Computed values

Q: What does r2SCAN+rVV10 give for the reaction P2(g) → P2* (adsorption of a growth species) on clean GaP(001)-2×4 with mixed dimers (2.36 nm² cell) (remark: a bond of the slab itself opens)?
A: The shortest bond from the adsorbed P to the surface's Ga is 2.28 Å.